Calculated properties

## VTi7N8 (Fm-3m), neutral nitrogen vacancy defect, nitrogen-rich environment
DFT (PBEsol) results
formation energy: 2.46 eV

## RhSbTe (P2_13), neutral tellurium vacancy defect, tellurium-rich environment
r2SCAN+rVV10 results
formation energy: 3.68 eV

## SnNiLi2O4 (P2/m), neutral oxygen vacancy defect, oxygen-rich environment
r2SCAN+U results
formation energy: 4.27 eV

## wurtzite-derived Zn2SbN3, neutral zinc vacancy defect, zinc-rich environment
DFT (r2SCAN) results
formation energy: 3.28 eV

## Pd3CaBa2O6 (Fmmm), neutral oxygen vacancy defect, oxygen-rich environment
DFT (r2SCAN) results
formation energy: 3.11 eV

## GaTmS3 (Ama2), neutral sulfur vacancy defect, sulfur-rich environment
HSE06+D3 results
formation energy: 3.12 eV

## V-phase Ni4Ti4Si7, neutral titanium vacancy defect, titanium-rich environment
DFT (r2SCAN) results
formation energy: 2.95 eV

## KTbPdO3 (C2/m), neutral O vacancy, O-rich
DFT (r2SCAN) results
formation energy: 2.74 eV